Simulation summary

AgGa₃As₂Se₂ (P4̄m2, #115)
functional: MS0
CBM effective mass: 0.04 mₑ

zinc-blende beryllium selenide (F4̄3m, #216)
functional: LAK
cell volume per atom: 17.6 Å³/atom

MoHfFeAl (P4mm, #99)
functional: MS2
density of states within about 0.2 eV of the Fermi energy: 0.810 states/eV per atom
avg. Fermi velocity v_F: 2.738 10⁵ m/s
spin polarization near the Fermi level: 18.00 %
largest on-site spin moment: 1.471 Bohr magnetons

Mg₄RhAu (P4/mmm, #123)
functional: PBEsol
frequency of the lowest Γ-point optical mode (negative values denote imaginary frequencies): 53.17 cm-1